Calculations on a Ga atom (bonded to 1 O at 2.26 Å and 2 As at 2.58 to 2.65 Å; 0.0 Å from the defect's centre; 0.2 Å into the GaAs from the interface) at a Ga dangling bond (backed by two As and one O) (charge -1; 0.2 Å into the GaAs from the interface) in a stack of Al2O3 on the Ga-terminated GaAs(001) surface with r2SCAN ΔSCF on HSE06 geometries (remark: atoms' shifts narrowly missed their lab check; one small model of the interface; includes a wider rearrangement of the stack) yield a Ga 2p XPS chemical shift relative to the average binding energy inside defect-free GaAs of -0.84 eV.
Calculations on the complex formed by a vacancy on the gallium sublattice and an indium-on-gallium substitution in wurtzite GaN (space group P63mc, no. 186) (charge -3, atom: In with 4 N at 2.03 to 2.16 Å, part of the defect) with PBEsol ΔSCF on r2SCAN geometries (remark: such values missed their lab check, which had only other elements) yield an In 3d XPS chemical shift vs. In on the Ga site (q = 0) of -1.34 eV.
With rev-vdW-DF2, we obtain for the reaction C2* → 2 C* on Ru/Si-terminated CsCl-type RuSi(110) precovered with 12.3 Si per nm² (slab area 0.97 × 10⁻¹⁴ cm² per cell) (remark: this method missed its lab check on clean surfaces' barriers; the saddle has no imaginary mode on a rigid slab; the clean surface's value is doubtful) a ΔEa,app (covered − clean), with gas-phase reference states of -0.29 eV.
Calculations on (Zn, Hf)-codoped w-Al0.67Sc0.33N with Zn on 2.08% and Hf on 2.08% of cation sites (fully relaxed Al30Sc16HfZnN48 supercell, one special quasi-random structure) with HSE06 on r2SCAN+rVV10 geometries (remark: this method missed its lab check) yield a calculated energy gap (counting any defect levels) of 4.4 eV.
Calculations on a Zn atom (bonded to 4 O; 3.90 Å from the defect) at an O vacancy (charge 0; the missing O was bonded to 2 Ga and 1 Zn; nearest metals Ga at 1.5 Å, Ga at 1.7 Å, Zn at 2.6 Å, Zn at 3.2 Å and Ga at 3.6 Å) in amorphous GaZnO_x (Ga/Zn = 2/1) with r²SCAN (remark: not checked against measurements; a learned potential made the glass; with the core hole its sign may differ) yield a Zn 1s BE shift (initial state only) vs. mean Zn BE of the defect-free film of 0.25 eV and a defect-induced initial-state shift in the Zn 1s binding energy of the same atom of -0.14 eV.
Calculations on a Si atom (bonded to 3 O at 1.63 to 1.65 Å and 1 Si at 2.41 Å; 1.5 Å from the defect's centre; 3.0 Å into the amorphous SiO2 from the electrode's outer plane) at an O vacancy (3.9 Å into the amorphous SiO2 from the electrode's outer plane) in a stack of TaN(001)–amorphous SiO2–TaN(001) junction with O added at an areal density of 4.0 nm⁻² with LAK ΔSCF on r2SCAN geometries (remark: atoms' shifts narrowly missed their lab check; one small model of the interface; the oxide's binding energies are probably too high) yield a Si 2p BE (vs. EF, calibrated to one measured line) of 102.70 eV.
Calculations on the reaction Cd* + 2 F* + Ga(NMe2)3(g) → Cd vacancy + CdF(NMe2)(g) + GaF(NMe2)2(g) at a top Cd atom (originally bonded to 7 F) on CdF2(111) surface (periodic surface cell, 1.50 nm² in area) with r2SCAN+rVV10 (remark: this method missed its lab check on which materials etch) yield an overall reaction energy per atom removed of 4.63 eV.
Calculations on an ordered monolayer of the amine C4H11N (R-NH2 → RNH2*, R = butyl) on bare CoSi2(111), ending in a Si-Co-Si trilayer (coverage 3.28 molecules nm⁻², 2 per surface cell) with r2SCAN+rVV10 on rev-vdW-DF2 geometries (remark: not checked against measurements) yield a substrate workfunction (WF) before SAM deposition of 5.34 eV.